DFT results

Ba4IrO6(O2) (P21/m) by r2SCAN meta-GGA -> maximum local moment m$_{max}$ 1.13 Bohr magnetons, magnetization 0.00 T, energetic preference for ferromagnetism over the lowest-lying alternative ordering -19.4 meV per magnetic atom
ThCo$_2$Si$_2$ (I4/mmm) by DFT (PBEsol) -> crystallographic density D$_x$ 8.85 g/cc, energy relative to competing phases -57 meV/atom, D(E$_F$) 0.67 per eV per atom
Cd$_2$TaN$_3$ (100) surface (Cmc2$_1$) by r2SCAN meta-GGA -> IP 5.20 eV
CrTc2O2F7 (C2) by r2SCAN+U -> rigidity modulus 43 GPa, Young's modulus of elasticity 94 GPa
Er2Y2Fe2NiCuC4 (P-4m2), (201) surface by r2SCAN meta-GGA -> specific surface energy 1.82 J/m^2
NiTi$_6$N$_7$ (P2$_1$/m), double counting: fixed, bands: pbesol, kelvin: 600 by PBEsol+DMFT at 600 K with a fixed double counting, paramagnetic -> gap in the paramagnetic DMFT spectral function 0.0 eV, mass renormalisation factor within DMFT 2.44, Sommerfeld coefficient γ per formula unit from DMFT 52.0 mJ/(mol K²), maximum persistent local magnetic moment along one axis in the paramagnetic state (DMFT) 0.59 Bohr magnetons, largest single-axis instantaneous local moment from dynamical mean-field theory 1.45 Bohr magnetons
NaIn$_4$Bi$_3$ (P-3m1) by r2SCAN+rVV10 -> magnetic moment 0.00 μ_B/atom
LaNi6Si4 (P-6m2) by r2SCAN meta-GGA -> crystallographic density D$_x$ 7.01 g/cc, energy relative to competing phases 49 meV/atom, energy of cohesion 5.20 eV/atom, D(E$_F$) 0.54 per eV per atom
SnBi2 (R-3m) by r2SCAN+rVV10 -> K$_0$ 35 GPa
SrBr$_2$F$_8$ (I-4) by r2SCAN+rVV10 -> formation energy per atom -1.89 eV/atom
BaYCuFeO5 (P4/nmm), (001) surface by r2SCAN+U -> specific surface energy 1.09 J/m^2
ThZr$_3$Pt$_4$ (Pmm2) by r2SCAN meta-GGA -> crystallographic density D$_x$ 12.98 g/cc, energy relative to competing phases 48 meV/atom, energy of cohesion 6.90 eV/atom, D(E$_F$) 0.53 per eV per atom
Y$_7$Mg$_2$H$_{10}$ (109) surface (I4/mmm) by r2SCAN meta-GGA -> work function φ 3.30 eV
V3MnC2(111) surface (Pc, No. 7) by r2SCAN meta-GGA -> specific surface energy 2.72 J/m^2
Li$_3$Mn$_4$N$_4$ (I-42m) by r2SCAN meta-GGA -> magnetic moment 0.09 μ_B/atom
Nb3SiC (Cmcm), (150) surface by r2SCAN meta-GGA -> specific surface energy 2.39 J/m^2
Gd$_2$TaO$_5$ (P4$_2$/m) by r2SCAN meta-GGA -> crystallographic density D$_x$ 8.45 g/cc, energy relative to competing phases 97 meV/atom, energy of cohesion 7.20 eV/atom
GaSn2Sb (P3m1), (10-10) surface by r2SCAN+rVV10 -> specific surface energy 0.64 J/m^2
Ag$_2$RhSiSe$_5$ (P2$_1$/m) by r2SCAN+rVV10 -> magnetic moment 0.00 μ_B/atom
Cu$_3$As$_2$ (C2/m) by r2SCAN+rVV10 -> crystallographic density D$_x$ 7.15 g/cc, energy relative to competing phases 13 meV/atom, energy of cohesion 3.69 eV/atom, D(E$_F$) 0.24 per eV per atom
SrZr$_2$VN$_5$ (Pnma) by r2SCAN meta-GGA -> cell volume per atom 12.3 Å³ per atom
Li$_2$CdSiTe$_4$ (I-42m) by r2SCAN+rVV10 -> cell volume per atom 30.0 Å³ per atom
bismuth oxide (Bi$_2$O$_3$) (P3$_1$21) by r2SCAN meta-GGA -> theoretical bandgap 3.19 eV; vs lab value: Bi2O3 (phase not stated): band gap 2.8 eV (n-type electrode)
HfZn (110) surface (Pm-3m) by r2SCAN meta-GGA -> specific surface energy 1.95 J/m^2